1. β-silicon nitride, substitutional Ti on the Si site, defect charge q = 0, n_def = 1 × 10^20 cm^-3, orientation-averaged: r2SCAN + T-matrix and Boltzmann transport (remark: this method missed its lab check; this method makes the pure crystal's conductivity far too high) extra thermal resistivity at T = 300 K 4.5 m K/kW